DFT results

r2SCAN+rVV10 gives pentastrontium chloride tris(phosphate) (No. 176) a net magnetic moment μ of 0.00 μ_B/atom.

PBE predicts that lithium trichlorostannate (No. 148) has a net magnetic moment μ of 0.00 μ_B/atom.

r2SCAN predicts that ScAc3O6 (No. 146) has a net magnetic moment μ of 0.00 μ_B/atom.

r2SCAN gives MgIn2SiP4 (No. 121) a net magnetic moment μ of 0.00 μ_B/atom.

r2SCAN predicts that La2(O2)3 (No. 200) has a net magnetic moment μ of 0.00 μ_B/atom.

r2SCAN gives BaZnAsF (No. 129) a net magnetic moment μ of 0.00 μ_B/atom.

PBEsol gives scandium(III) fluoride (No. 221) a net magnetic moment μ of 0.00 μ_B/atom.

r2SCAN+rVV10 gives KAsSe2 (No. 15) a net magnetic moment μ of 0.00 μ_B/atom.

PBEsol gives LaCuS2 (No. 156) a net magnetic moment μ of 0.00 μ_B/atom.

r2SCAN predicts that Zn2(AsO3)(OH) (P1) has a net magnetic moment μ of 0.00 μ_B/atom.

r2SCAN+rVV10 predicts that KAgAl2Cl8 (I-4) has a net magnetic moment μ of 0.00 μ_B/atom.

r2SCAN gives MgCoAs (No. 129) a net magnetic moment μ of 0.00 μ_B/atom.